| compound | symmetry | case | theory | remark | result |
|---|---|---|---|---|---|
| hydrogenated a-SiCN containing 21 atom % H (Si<sub>46</sub>N<sub>32</sub>C<sub>26</sub>H<sub>28</sub> supercell) | - | reaction Si-H + H2 → Si-H + H2 of one molecule with one Si-H bond, at one 1.46 Å bond picked as typical, with the attacked Si bonded to 1 H and 3 N, and the leaving H to 1 Si, with the molecule beside it, before it reacts | r²SCAN+rVV10 | the glass is a bond-switching model | Si···H separation of the attacked centre and the leaving atom 1.46 Å; separation between the Si under attack and the incoming molecule's attacking H 3.53 Å; H–H separation between the attacking and transferring atoms of the molecule 0.75 Å; distance between the leaving H and the transferred H 2.53 Å |
| atomic H adsorbed on Si-terminated Mo3Si(110) precovered with 5.9 O per nm² | - | 1.35 nm² cell | rev-vdW-DF2 | - | shortest adsorbate-to-substrate H–Si bond distance 1.51 Å |
| 4H-silicon carbide | - | B–Ga complex (B<sub>Si</sub>–Ga<sub>Si</sub>), 4H polytype, charge -1, spin 1/2, on the hexagonal site of Si and the hexagonal site of Si, about C1 symmetry, nucleus: Ga with 4 C at 1.98 to 2.15 Å, part of the defect, 2.15 Å from the atom with the most spin | DD-PBE0 on HSE06 geometries | the isotropic part lacks core polarization | ⁶⁹Ga isotropic hyperfine coupling -107 MHz; dipolar hyperfine coupling T(⁶⁹Ga) (A∥ = A<sub>iso</sub> + 2T) 38.2 MHz |
| MgZn<sub>3</sub>Se<sub>4</sub> | P-43m | As incorporated on the Zn sublattice, atomically ordered alloy | G0W0 from r²SCAN + r²SCAN relaxation energies | the host's gap may be too narrow; not converged with the cell's size; not checked against measurements | ε(+1/0) − E<sub>v</sub> 2.09 eV; ε(0/-1) − E<sub>v</sub> 2.49 eV |
| freestanding (001)-oriented monoclinic HfO<sub>2</sub> (P21/c) thin film with a thickness of 6 cation layers | - | 2 × 1 lateral supercell, no passivation, La_Hf ×1 and F_O ×1 per 53 Å² cell, dopants in the outermost cation plane | one-shot HSE06 on r²SCAN+rVV10 orbitals and geometries | not checked against measurements; the k-mesh can miss a band edge | IE (dopant-side face) 7.13 eV; IP (far surface) 8.17 eV; EA (surface nearest the dopants) 1.74 eV; EA (far face) 2.78 eV; theoretical bandgap (counting any surface states) 5.39 eV |
| OH-terminated m-ZrO<sub>2</sub>(-111) (4.5 bridging OH nm⁻²) | - | C atom (in C9H17N2O3Zr; bonded to 2 H, N and O) of the adsorbed product of the step O-Zr(C5H5)(NMe2)2* + O3 → O-Zr(C5H5)(NMe2)(NMeCH2-OOOH)* (earlier: ZrCp(NMe2)3 binds at O-H and loses NMe2 as HNMe2), at a coverage of 0.75/nm² | r²SCAN on r²SCAN+rVV10 geometries | the product may have lower forms | Bader charge on C in the ground state 0.72 e; Bader charge of C with the core hole (hole charge included) -0.31 e; Bader electrons gained by the adsorbate upon core-hole creation (overestimates the charge transfer) 0.20 |
| aqueous-phase oxidation of Si(SiH<sub>3</sub>)F<sub>2</sub>-SiH<sub>3</sub> (a model cluster for silicon) by HO<sub>2</sub>⁻ at the Si-Si bond | - | with 2 extra water molecules treated explicitly, 1 mol L⁻¹ etchant, oxidation via a multistep mechanism | B3LYP-D4/C-PCM | this method missed its lab check | free-energy increase ΔG at 25 °C between the two states identified by ωB97M-V as setting the barrier 16.3 kJ/mol |
| O-atom transfer Pt(PF<sub>3</sub>)<sub>3</sub>(g) + N<sub>2</sub>O(g) → PtO(PF<sub>3</sub>)<sub>3</sub>(g) + N<sub>2</sub>(g) | - | - | ωB97M-V//ωB97X-D3(BJ) | this method missed its lab check on activation energies; strong spin-orbit coupling is left out; a far lower saddle may exist | enthalpy of the transition state at 298 K relative to the separated reactants for step 1 of 2 on the triplet pathway 279.3 kJ/mol |